{"formula": "a free-standing (101) film of 6 cation layers cut from tetragonal (P42/nmc) ZrO2", "case": "indexed on a 3.6 × 3.6 × 5.2 Å cell, bare", "xc": "r²SCAN+rVV10", "remark": "not checked against measurements", "spacing between cation layers 1 and 2 (counted from the surface, mean of both faces) [Å]": 2.906, "spacing between cation layers 2 and 3 (counted from the surface, mean of both faces) [Å]": 2.950, "spacing between cation layers 3 and 4 (counted from the surface, mean of both faces) [Å]": 2.951}